Simulation summary

Calculations on a neutral native cadmium interstitial in ordered Zn0.25Cd0.75S (space group P-43m, no. 215) (32-atom cell) with HSE06@PBE yield a calculated largest energy gap near the Fermi level of 1.376 eV and a calculated energy of the lowest unoccupied state relative to the highest occupied state of 1.376 eV. Calculations on a neutral Ca vacancy in Ca6HfO8 (space group Fm-3m) (30-atom cell) with DFT-PBEsol yield a calculated largest energy gap near the Fermi level of 4.086 eV and a calculated energy of the lowest unoccupied state relative to the highest occupied state of 0.000 eV. With hybrid DFT (HSE06), we obtain for 2H-CSi (space group P63mc, no. 186) a calculated largest energy gap near the Fermi level of 3.182 eV and a calculated energy of the lowest unoccupied state relative to the highest occupied state of 3.182 eV. Experimentally, it has a band gap of 3.2 eV (2H). Calculations on Al4As5Ga2P (space group P3m1, no. 156) with DFT-PBEsol yield a calculated largest energy gap near the Fermi level of 1.113 eV and a calculated energy of the lowest unoccupied state relative to the highest occupied state of 1.113 eV.